Calculated properties

According to r2SCAN, intermetallic LuGaAl (#187) has a formation energy of -0.58 eV per atom.
According to r2SCAN, the sodium palladium oxide Na$_2$Pd$_3$O$_7$ (#12) has a formation energy of -0.81 eV per atom.
According to r2SCAN, intermetallic ErScCuZn (#129) has a formation energy of -0.32 eV per atom.
At the HSEsol level, Zn2GeTe4 (I-4) shows a formation energy of -0.34 eV per atom.
According to r2SCAN, URhPtSi2 (P4/nmm) has a formation energy of -0.99 eV per atom.
According to PBE, the potassium lead oxide K$_4$PbO$_4$ (#2) (no spin) has a formation energy of -1.26 eV per atom.
According to r2SCAN, Hg3F5 (I4/mmm) has a formation energy of -1.53 eV per atom.
According to r2SCAN, YCoO3 (Pnma) has a formation energy of -2.61 eV per atom.